NaNbO3 [R3c], (11-20) face, film thickness 10.8 Å
functional: PBE
remark: doubtful: it includes the strain energy of another functional's geometry
surface energy σ: 0.82 J/m²

V2ZnAl [P4/mmm], (110) face, film thickness 9.1 Å
functional: PBE
remark: doubtful: it includes the strain energy of another functional's geometry
surface energy σ: 1.83 J/m²

Fe3Al [Fm-3m], (110) surface, 8.1 Å film
functional: PET-OMat-S (machine-learned potential)
surface energy σ: 2.13 J/m²

NiAs-type SnCu, (10-10) face, film thickness 3.6 Å
functional: PBEsol
surface energy σ: 0.81 J/m²

Fe4Co [C2/c], (001) face, film thickness 6.6 Å
functional: r²SCAN
remark: doubtful: it includes the strain energy of another functional's geometry
surface energy σ: 3.94 J/m²

Ba2LaNbO6 [C2/m], (010) face, film thickness 12.1 Å
functional: MACE-MPA-0 (machine-learned potential)
surface energy σ: 1.01 J/m²

Ta3Ge4Si2 [C2], (001) face, film thickness 20.0 Å
functional: MS2
remark: doubtful: it includes the strain energy of another functional's geometry
surface energy σ: 2.34 J/m²

fcc Ru, (311) face, film thickness 13.5 Å
functional: PBE
remark: doubtful: it includes the strain energy of another functional's geometry
surface energy σ: 2.91 J/m²

PbSiGe2 [R3m], (11-20) surface, 4.2 Å film
functional: PBE
surface energy σ: 0.53 J/m²

fluorite-type SrF2, (110) face, film thickness 10.2 Å
functional: PBEsol
surface energy σ: 0.58 J/m²
observed: SrF2 (fluorite, Fm-3m): surface energy 0.42 J/m² (controlled cleavage)

Pt3Ge [C2/m], (010) surface, 3.9 Å film
functional: PBEsol
surface energy σ: 2.04 J/m²

NbC [P63/mmc], (10-10) face, film thickness 9.6 Å
functional: LDA
remark: doubtful: it includes the strain energy of another functional's geometry
surface energy σ: 2.43 J/m²
observed: NbC (Fm-3m): mean surface energy 2.35 J/m²